Hg2Cd (I4/mmm) was studied in rev-vdW-DF2, where its density equals 11.93 g/cc, its formation energy with respect to competing phases equals 17 meV per atom and its density of states at the Fermi level equals 0.29 per eV per atom.

Within r2SCAN, matlockite (PbClF) (P4/nmm) is found to have a density of 7.09 g/cc, a formation energy with respect to competing phases of -42 meV per atom and a cohesive energy (E_coh) of 3.70 eV per atom. Experiment gives it a density of 7.12 g/cm³ (matlockite, specific gravity).

orthorhombic Ag2CuSbS4 (Pmn21) was studied in r2SCAN, where its density equals 4.91 g/cc, its formation energy with respect to competing phases equals 23 meV per atom and its cohesive energy (E_coh) equals 3.21 eV per atom.

monoclinic CsVWO6 (Cm) was studied in r2SCAN, where its density equals 5.36 g/cc, its formation energy with respect to competing phases equals 57 meV per atom and its cohesive energy (E_coh) equals 5.79 eV per atom.

WMoO6 (Pm) was studied in r²SCAN+D4, where its density equals 6.24 g/cc and its formation energy with respect to competing phases equals 52 meV per atom.

Within r2SCAN, rhombohedral ScReC2 (R-3m) is found to have a density of 9.78 g/cc, a formation energy with respect to competing phases of 178 meV per atom, a cohesive energy (E_coh) of 6.97 eV per atom and a density of states at the Fermi level of 0.22 per eV per atom.

cubic ScAg2Al (Fm-3m) was studied in r2SCAN, where its density equals 6.77 g/cc, its formation energy with respect to competing phases equals -11 meV per atom, its cohesive energy (E_coh) equals 3.67 eV per atom and its density of states at the Fermi level equals 0.37 per eV per atom.

Within PBE, trigonal Na3F2 (P-3m1) is found to have a density of 2.07 g/cc, a formation energy with respect to competing phases of 59 meV per atom, a cohesive energy (E_coh) of 3.22 eV per atom and a density of states at the Fermi level of 0.09 per eV per atom.

tetragonal Ba2PbZrO6 (P4/mbm) was studied in r2SCAN, where its density equals 7.29 g/cc, its formation energy with respect to competing phases equals 5 meV per atom and its cohesive energy (E_coh) equals 5.72 eV per atom.

cubic V2OsSi (F-43m) was studied in r2SCAN, where its density equals 10.13 g/cc, its formation energy with respect to competing phases equals 68 meV per atom, its cohesive energy (E_coh) equals 6.03 eV per atom and its density of states at the Fermi level equals 0.62 per eV per atom.

Li2PdH3 (Cmcm) was studied in r2SCAN, where its density equals 4.25 g/cc, its formation energy with respect to competing phases equals 19 meV per atom, its cohesive energy (E_coh) equals 2.77 eV per atom and its density of states at the Fermi level equals 0.12 per eV per atom.

Within r²SCAN+rVV10, tetragonal SrCdBi2 (I4/mmm) is found to have a density of 8.28 g/cc, a formation energy with respect to competing phases of -17 meV per atom, a cohesive energy (E_coh) of 2.69 eV per atom and a density of states at the Fermi level of 0.19 per eV per atom. Experiment gives SrCdBi2 (I4/mmm) a density of 8.35 g/cm³ (SrZnBi2 type, single crystal, X-ray density, X-ray diffraction).

Within rev-vdW-DF2, rhombohedral TlPm2I2 (R-3m) is found to have a density of 7.06 g/cc, a formation energy with respect to competing phases of 1 meV per atom and a density of states at the Fermi level of 0.38 per eV per atom.

orthorhombic Th2O(PO4)2 (Cmce) was studied in r2SCAN, where its density equals 5.15 g/cc, its formation energy with respect to competing phases equals 9 meV per atom and its cohesive energy (E_coh) equals 6.69 eV per atom.

Pt3Ga2Al3Si (Imm2) was studied in PBEsol, where its density equals 9.15 g/cc and its density of states at the Fermi level equals 0.36 per eV per atom.

Within r2SCAN, hexagonal RaCu2 (P6/mmm) is found to have a density of 7.51 g/cc, a formation energy with respect to competing phases of 96 meV per atom, a cohesive energy (E_coh) of 2.99 eV per atom and a density of states at the Fermi level of 0.43 per eV per atom.

Within r²SCAN+rVV10, monoclinic RbTlPt3Se4 (Cm) is found to have a density of 8.57 g/cc, a formation energy with respect to competing phases of 60 meV per atom and a cohesive energy (E_coh) of 4.16 eV per atom.

tetragonal Li2Zn3SiSb4 (I-42m) was studied in PBEsol, where its density equals 5.17 g/cc.

Within r2SCAN, Sc2TaN3 (P63/mmc) is found to have a density of 7.95 g/cc, a formation energy with respect to competing phases of -3 meV per atom, a cohesive energy (E_coh) of 7.04 eV per atom and a density of states at the Fermi level of 0.05 per eV per atom.

Within rev-vdW-DF2, trigonal BaN2 (P3121) is found to have a density of 5.05 g/cc and a density of states at the Fermi level of 0.51 per eV per atom.

Within r2SCAN, tetragonal Cs2CrCl6 (I4/mmm) is found to have a density of 3.24 g/cc, a formation energy with respect to competing phases of 34 meV per atom and a cohesive energy (E_coh) of 3.15 eV per atom.

monoclinic Cs2Ag3I7 (Pm) was studied in r²SCAN+rVV10, where its density equals 5.05 g/cc, its formation energy with respect to competing phases equals 47 meV per atom and its cohesive energy (E_coh) equals 2.48 eV per atom.

Within r²SCAN+rVV10, Rb2CuGaP2 (Pmmn) is found to have a density of 4.05 g/cc, a formation energy with respect to competing phases of 15 meV per atom and a cohesive energy (E_coh) of 3.12 eV per atom.

Within r2SCAN, trigonal SrCd2As2 (P-3m1) is found to have a density of 5.93 g/cc, a formation energy with respect to competing phases of -92 meV per atom and a cohesive energy (E_coh) of 2.72 eV per atom.